Computed values

Na₂YBiTeSe₃ [Pm, no. 6]
functional: HSE06 hybrid DFT
average distance from Se to its 6 nearest neighbors: 3.010 Å
average distance from Te to its 6 nearest neighbors: 3.118 Å

SbSe₅ [P2/m, no. 10]
functional: r2SCAN meta-GGA
average distance from Se to its 6 nearest neighbors: 2.997 Å

Pb₂Sn₂SeSTe₂ [P2/m, no. 10]
functional: r2SCAN meta-GGA
average distance from Se to its 6 nearest neighbors: 3.050 Å
average distance from S to its 6 nearest neighbors: 3.009 Å

Li₂YScSe₂S₂ [P2/m, no. 10]
functional: r2SCAN meta-GGA
average distance from Se to its 6 nearest neighbors: 2.741 Å
average distance from S to its 6 nearest neighbors: 2.743 Å